PBEsol run on Co4ZnSi3 in R3 finished: magnetic moment = 0.20 μB/atom
r2SCAN run on Ga7AlN4P4 in P3m1 finished: lattice constant a = 3.524 Å, lattice constant c = 23.22 Å, density = 4.620 g/cm³, mean distance to the nearest neighbour = 2.085 Å, shortest distance from Ga to its first shell of neighbours = 1.942 Å, longest distance from Ga to its first shell of neighbours = 2.355 Å
r2SCAN run on Pb3MoO6 in C2/m, -1% biaxial strain in the (001) plane finished: electron effective mass = 0.71 m_e
r2SCAN run on MnAu6Ag2 in C2/m, +2.4% biaxial strain in the (100) plane finished: lattice constant a = 9.014 Å, lattice constant b = 4.147 Å, lattice constant c = 8.965 Å, density = 15.23 g/cm³, mean distance to the nearest neighbour = 2.831 Å, shortest distance from Ag to its first shell of neighbours = 2.831 Å